DFT results

[HSE06] β-Sn₃N₄ (space group P6₃/m): calculated band gap = 1.5 eV; vs experiment: Sn3N4 (γ, spinel, Fd-3m): band gap = 1.6 eV (direct, approximate)